According to DFT-r2SCAN, Rb2HgF4 [Fd-3m] has an enthalpy of formation of -2.28 eV/atom.
At the r2SCAN+rVV10 level, the Li-Rh-Pd-Bi compound Li₂Rh₃PdBi₃ [P6₃/mcm, hexagonal] shows an enthalpy of formation of -0.27 eV/atom.
According to DFT-r2SCAN, the Y-Ir-Ga compound YIr₃Ga₂ [P6mm, hexagonal] has an enthalpy of formation of -0.71 eV/atom.
According to DFT-r2SCAN, TiGeO₃ [R3̄, rhombohedral] has an enthalpy of formation of -2.45 eV/atom.
At the r2SCAN+rVV10 level, calcium copper aluminum arsenide (Ca₃Cu₂Al₂As₄) [R3̄m, rhombohedral] shows an enthalpy of formation of -0.88 eV/atom.
At the r2SCANh level, BaAs₂Te₂S₂ [P1̄, triclinic] shows an enthalpy of formation of -0.77 eV/atom.
According to DFT-r2SCAN, Ti5Rh9 [P-1] has an enthalpy of formation of -0.78 eV/atom.
According to DFT-r2SCAN, the Y-Ni compound YNi [Cmcm, orthorhombic] has an enthalpy of formation of -0.37 eV/atom.